## gas-phase reaction AlH3(NEtMe2) + H2O → AlH2(OH)(NEtMe2) + H2
transition-state theory on CCSD(T)//PBE0-D3(BJ) results
remark: not checked against measurements; the barrier from the reactants' complex may be much higher
log10 k_eff (s⁻¹) per molecule at 100 Pa co-reactant pressure and 200 °C: -2.3
log10 k_eff (s⁻¹) per molecule at 100 Pa co-reactant pressure and 300 °C: -1.5
log10 k_eff (s⁻¹) per molecule at 100 Pa co-reactant pressure and 400 °C: -0.9

## Br in place of one Co atom in the top plane of the ferromagnetic Co(0001) surface, Br relaxes off the site
BEEF-vdW on rescaled rev-vdW-DF2 geometries results
remark: the same calculation in rev-vdW-DF2 missed its lab check on pure metals
substitution energy with Br referenced to HBr(g) − ½ H2(g) and Co to ferromagnetic bulk Co: -0.56 eV
solute segregation energy (zero at the corresponding site 4.0 Å deep, negative where this site is more stable): -3.91 eV

## gas-phase dissociative electron attachment e⁻ + Ir(acac)(cod) → Ir(cod)⁻ + acac, acac: acetylacetonato, cod: 1,5-cyclooctadiene
B2GP-PLYP-D3(BJ)//ωB97X-D3(BJ) results
remark: not checked against measurements
thermochemical threshold at 0 K: 4.90 eV

## C at the Σ3 (112)[1-10] symmetric tilt grain boundary (coherent twin) in bcc Mo, interstitial, 1.37 solute atoms per nm²
r2SCAN + Landauer transport results
remark: this method missed its lab check on pure metals' clean boundaries; may not be converged
change in specific resistance relative to the clean grain boundary: 0.046 fΩ m²
RA product: 0.699 fΩ m²
mean electron reflectance: 45.6 %
ballistic Landauer conductance per unit area: 0.6525 ×10¹⁵ S/m²

## SiBr adsorbate on the silicon-terminated (112) face of tetragonal-phase MoSi2
rev-vdW-DF2 results
remark: this method missed its lab check; the surface itself rearranges
formation energy taking SiH4(g), HBr(g) and H2(g) as reference states: -1.17 eV

## the gas-phase dissociation AlHBr2⁻ → AlHBr⁻ + Br
ωB97M-V//ωB97X-D3(BJ) results
remark: not checked against measurements
ΔE of dissociation at 0 K: 3.54 eV

## the reaction CH3CNHCH2* → CH3CNHCH* + H* on Ir(111)
r2SCAN+rVV10//rev-vdW-DF2 results
remark: not checked against measurements
surface reaction energy ΔE, each adsorbate in its own cell: -0.28 eV

## metal-insulator-metal stack of monoclinic (010) HfO2 with (001) TiN electrodes and an additional oxygen dose of 7.5 × 10¹⁴ atoms/cm², mean line of the regular O atoms 3 to 5.5 Å from the metal in the monoclinic HfO2(010) in a stack
LAK ΔSCF on r2SCAN geometries results
remark: one small model of the interface; the oxide's binding energies are probably too high
O 1s binding energy relative to the Fermi level, calibrated to one measured line: 530.63 eV

## gaseous SiCl2(C2H4), name: dichloro(ethylene)silicon
binary-encounter-Bethe (BEB) theory on Hartree-Fock orbitals with an ωB97M-V threshold results
remark: not checked against measurements
total cross section for ionization by electron impact at 70 eV: 13.9 Å²
total cross section for ionization by electron impact at 100 eV: 13.3 Å²
total cross section for ionization by electron impact at 200 eV: 10.3 Å²
total cross section for ionization by electron impact at 500 eV: 5.94 Å²
total cross section for ionization by electron impact at 1000 eV: 3.56 Å²

## NH2/OH/NH-terminated amorphous Si2N2O (1.7, 3.4 and 3.4 groups/nm², respectively), reaction N-H* + RuO4 → N-RuO3(OH)*, 1.18 nm² cell
HSE06-D3(BJ)//r2SCAN+rVV10 results
remark: not checked against measurements; its edge-sharing tetrahedra may be unusually reactive; one patch of a glass that a learned potential made; the slab has a lower form
ΔE, separated reactants → adsorbed products: 0.36 eV

## H-passivated Ge(100)-2×1 surface made up of H–Ge–Ge–H dimers, band of the antisymmetric deformation of CH3 bonded to Si (6 modes per cell) at the reacting site after the step Ge-H* + SiMe3(NMe2) → Ge-SiMe3* + HNMe2, 1.3 nm² cell
r2SCAN+rVV10 results
remark: the product may have lower forms
harmonic vibrational frequency of the band's lowest mode: 1426 cm⁻¹
harmonic vibrational frequency of the band's highest mode: 1450 cm⁻¹

## 4H-carborundum (P6_3mc), complex of a C antisite on the Si site and a substitutional O impurity at the C site (C_{Si}–O_{C}), 4H polytype, charge 0, Cs symmetry, atom: the defect's C, with 3 C as neighbours
RPBE at r2SCAN's lattice results
highest local vibrational mode (LVM) frequency with only this atom allowed to move: 784 cm⁻¹